Calculated properties

h-BN (space group P63/mmc, hexagonal), C replacing N next to Mg replacing B (CN–MgB), at the measured lattice, charge +1, spin 1/2, about Cs symmetry, nucleus: B with 2 N at 1.42 to 1.45 Å and 1 C at 1.49 Å, 2.93 Å from the atom with the most spin, mean of 2 alike by r2SCAN on HSE06 geometries -> boron-11 quadrupole coupling constant (QCC) 3.84 MHz, spin density integrated over the atom's Voronoi cell 0.000 electrons